First-principles data

AlIn$_2$NAs$_2$ (P3m1) | LDA (remark: without LO-TO splitting) | highest phonon wavenumber at q = 0 (without LO–TO splitting) 512 cm-1
MgPtIn (F-43m) | HSE06 (remark: without LO-TO splitting) | highest phonon wavenumber at q = 0 (without LO–TO splitting) 230 cm-1
SnW$_2$S$_3$Se$_3$ (Cm), -0.8% (001) biaxial strain | rVV10 (remark: without LO-TO splitting) | highest phonon wavenumber at q = 0 (without LO–TO splitting) 352 cm-1
Cd3ZnSe4 (I-42m) | Stillinger-Weber (force field) (remark: without LO-TO splitting) | highest phonon wavenumber at q = 0 (without LO–TO splitting) 301 cm-1
W$_7$Ta (P4/mmm) | PET-OMAD-S (machine-learned potential) (remark: without LO-TO splitting) | highest phonon wavenumber at q = 0 (without LO–TO splitting) 209 cm-1
InCaO$_2$I (C2/m) | HSE06 (remark: without LO-TO splitting) | highest phonon wavenumber at q = 0 (without LO–TO splitting) 557 cm-1
Rb5AuO2Te (P4/mmm) | PBEsol (remark: without LO-TO splitting) | highest phonon wavenumber at q = 0 (without LO–TO splitting) 587 cm-1
kesterite ZnAg$_2$SiS$_4$, +0.8% strain applied along the [110] axis | PET-OMat-S (machine-learned potential) (remark: without LO-TO splitting) | highest phonon wavenumber at q = 0 (without LO–TO splitting) 471 cm-1
HgB$_2$C$_8$N$_8$ (P$\bar{3}$m1), +1.5% (0001) biaxial strain | rVV10 (remark: without LO-TO splitting) | highest phonon wavenumber at q = 0 (without LO–TO splitting) 2258 cm-1
L12 Rh$_3$Ti, -1.5% strain applied along the [001] axis | HSE06 (remark: without LO-TO splitting) | highest phonon wavenumber at q = 0 (without LO–TO splitting) 239 cm-1
HfMgN$_2$ (R$\bar{3}$m) | GAM (remark: without LO-TO splitting) | highest phonon wavenumber at q = 0 (without LO–TO splitting) 618 cm-1
Au$_2$SrP (I$\bar{4}$m2) | PET-OMat-S (machine-learned potential) (remark: without LO-TO splitting) | highest phonon wavenumber at q = 0 (without LO–TO splitting) 302 cm-1
VNi (Pm$\bar{3}$m), keeping the MoV lattice | HSE06 (remark: without LO-TO splitting) | highest phonon wavenumber at q = 0 (without LO–TO splitting) 235 cm-1
ZnAgPd$_2$ (Fm$\bar{3}$m), P = 4 GPa | r2SCAN (remark: without LO-TO splitting) | highest phonon wavenumber at q = 0 (without LO–TO splitting) 207 cm-1
ordered Sn$_{0.4}$Si$_{0.6}$ (Imm2), P = 1.5 GPa | r2SCAN (remark: without LO-TO splitting) | highest phonon wavenumber at q = 0 (without LO–TO splitting) 448 cm-1
ScAlO3 (Pmn21) | SevenNet-0 (machine-learned potential) (remark: without LO-TO splitting) | highest phonon wavenumber at q = 0 (without LO–TO splitting) 1044 cm-1